Computed values

| Compound | Symmetry | Case | Functional | Remark | Result |
|---|---|---|---|---|---|
| Ba3Ag2Sb4 | C2/m | +4.5% shear strain between [001] and [010] | DFT (PBEsol) | - | energy difference ΔE with respect to the unstrained lattice 2.292 meV per atom; τ 0.580 GPa |
| ZrAgCu₂LiSe₄ | P4̄2m | +3% shear strain between [001] and [100] | DFT (PBEsol) | - | energy difference ΔE with respect to the unstrained lattice 0.897 meV per atom; τ 0.428 GPa |
| Mn₃AlB₄ (manganese aluminum boride) | Pmmm | +2% biaxial strain in the (001) plane | SevenNet-l3i5 (machine-learned potential) | doubtful: it relaxed to a cell whose proportions differ from the given one's by over 8% | energy difference ΔE with respect to the unstrained lattice 7.936 meV per atom; mean in-plane stress (negative in compression) 7.283 GPa |
| hexagonal Gd₂O₂S | P3̄m1 | +0.75% biaxial strain in the (11-20) plane | CHGNet 0.3.0 (machine-learned potential) | - | energy difference ΔE with respect to the unstrained lattice 0.841 meV per atom; mean in-plane stress (negative in compression) 0.995 GPa |
| ordered Cd₀.₇₅Zn₀.₂₅S₀.₅Te₀.₅ | R3m | +1% biaxial strain in the (0001) plane | DFT (PBEsol) | - | energy difference ΔE with respect to the unstrained lattice 1.550 meV per atom; mean in-plane stress (negative in compression) 0.890 GPa |
| MgInSnSb (magnesium indium tin antimonide) | P4mm | +0.75% uniaxial strain along [001] | DFT (PBEsol) | - | energy difference ΔE with respect to the unstrained lattice 0.058 meV per atom; tension-positive uniaxial stress 0.224 GPa |
| ordered Sc₃Te₀.₅Se₀.₅ | Amm2 | +1% biaxial strain in the (001) plane | DFT (r2SCAN) | - | energy difference ΔE with respect to the unstrained lattice 2.283 meV per atom; mean in-plane stress (negative in compression) 1.475 GPa |
| In₂B₂Al₃As₇ | R3m | -1% biaxial strain in the (0001) plane | DFT (LDA) | - | energy difference ΔE with respect to the unstrained lattice 2.146 meV per atom; mean in-plane stress (negative in compression) -1.553 GPa |
| ordered Ga₀.₄Al₀.₆P | Cm | -0.75% uniaxial strain along [100] | GFN1-xTB (tight binding) | - | energy difference ΔE with respect to the unstrained lattice 0.431 meV per atom; tension-positive uniaxial stress -0.860 GPa |
| W2Fe6SiGe3 | I4mm | +2.4% biaxial strain in the (001) plane, other dimensions held | PET-OMAD-S (machine-learned potential) | - | energy difference ΔE with respect to the unstrained lattice 21.96 meV per atom; mean in-plane stress (negative in compression) 11.88 GPa |
| ideal β-cristobalite SiO₂ | - | +3% uniaxial strain along [111] | DFT (r2SCAN) | - | energy difference ΔE with respect to the unstrained lattice 10.11 meV per atom; tension-positive uniaxial stress 6.614 GPa |
| zinc-blende ZnSe | - | +1.2% shear strain between [110] and [001] | Stillinger-Weber (force field) | - | energy difference ΔE with respect to the unstrained lattice 0.309 meV per atom; τ 0.363 GPa |
| In3AlN3As | Pm | +2.4% biaxial strain in the (100) plane, other dimensions held | PET-OMat-S+D3(BJ) (machine-learned potential) | - | energy difference ΔE with respect to the unstrained lattice 14.20 meV per atom; mean in-plane stress (negative in compression) 5.338 GPa |
| LaY2O4 | Cmcm | -0.75% biaxial strain in the (001) plane | DFT (PBEsol) | - | energy difference ΔE with respect to the unstrained lattice 1.452 meV per atom; mean in-plane stress (negative in compression) -2.107 GPa |
| SnSc₆Te₁₀ (tin scandium telluride) | R3̄m | +1.5% biaxial strain in the (0001) plane | rVV10 | - | energy difference ΔE with respect to the unstrained lattice 3.305 meV per atom; mean in-plane stress (negative in compression) 1.113 GPa |
| ZrTa₆C₇ (zirconium tantalum carbide) | C2/m | +3% biaxial strain in the (001) plane | PET-MAD-S 1.6 (machine-learned potential) | - | energy difference ΔE with respect to the unstrained lattice 28.71 meV per atom; mean in-plane stress (negative in compression) 13.51 GPa |
| AuBe5-type Ni₅U | - | +1% biaxial strain in the (001) plane | GAM | - | energy difference ΔE with respect to the unstrained lattice 1.479 meV per atom; mean in-plane stress (negative in compression) 2.413 GPa |
| Sb₂Te₃ | R3̄c | -1% uniaxial strain along [1-100] | SevenNet-l3i5 (machine-learned potential) | - | energy difference ΔE with respect to the unstrained lattice -1.463 meV per atom; tension-positive uniaxial stress 0.150 GPa |
| K₂BaPtO₄ (potassium barium platinum oxide) | I4̄m2 | +2% biaxial strain in the (001) plane | SevenNet-0 (machine-learned potential) | - | energy difference ΔE with respect to the unstrained lattice 6.886 meV per atom; mean in-plane stress (negative in compression) 2.847 GPa |
| Mn-Ga compound MnGa₄ | Im3̄m | +1.5% shear strain between [110] and [001] | HISS | not the ground state; doubtful | energy difference ΔE with respect to the unstrained lattice 0.526 meV per atom; τ 0.588 GPa |
| CaAs (calcium arsenide) | P6̄2m | +1% uniaxial strain along [0001], other dimensions held | MACE-MPA-0 (machine-learned potential) | - | energy difference ΔE with respect to the unstrained lattice 0.794 meV per atom; tension-positive uniaxial stress 0.941 GPa |
| C6H8N10O10 | P-1 | +0.8% biaxial strain in the (010) plane | r2SCAN+D3(BJ) | - | energy difference ΔE with respect to the unstrained lattice 0.145 meV per atom; mean in-plane stress (negative in compression) 0.319 GPa |
| Pb₇S₃Se₃Te | R3m | -2% biaxial strain in the (0001) plane | DFT (PBEsol) | - | energy difference ΔE with respect to the unstrained lattice 5.512 meV per atom; mean in-plane stress (negative in compression) -1.579 GPa |
| Ag5Au2 | I4/mmm | +2% biaxial strain in the (100) plane, other dimensions held | DFT (PBEsol) | - | energy difference ΔE with respect to the unstrained lattice 11.72 meV per atom; mean in-plane stress (negative in compression) 5.272 GPa |